Calculated properties

- Ni3B in No. 62, (010) face, nonmagnetic calculation: r²SCAN+rVV10 work function φ 4.37 eV
- zinc-blende CdTe in F-43m, interstitial P: r²SCAN, against HSE06's band edges defect donor level below the conduction band edge 0.97 eV, acceptor energy level EA measured from the top of the valence band 1.13 eV, deepest defect transition level, from the nearer of the VBM and CBM 0.55 eV
- AgBa in No. 62: r²SCAN heat of formation -0.27 eV per atom
- Ca3CuAg2 in Pnma, (101) surface: r²SCAN+rVV10 surface formation energy 0.68 J/m2
- SrCaSmBiO6 in P-1: r²SCAN+rVV10 (remark: 4f moments left out) magnetization M 0.00 μB per atom
- Sr8As5I in I-4, neutral Sr vacancy, Sr-rich: r²SCAN+rVV10 defect formation energy 3.59 eV
- Ta3Hf2Si4 in No. 14: r²SCAN heat of formation -0.80 eV per atom
- DySbTe3 in R3m, (01-18) surface: r²SCAN+rVV10 surface formation energy 0.47 J/m2